First-principles data

* KPbPuBr<sub>6</sub> (P4<sub>2</sub>nm, No. 102): r2SCAN+U magnitude of the Pu spin magnetic moment with spin-orbit coupling 4.65 Bohr magnetons, total spin magnetic moment with spin-orbit coupling 4.85 μB per formula unit
* USnBr<sub>6</sub> (P-1, No. 2): r2SCAN+rVV10 magnitude of the U spin magnetic moment with spin-orbit coupling 1.84 Bohr magnetons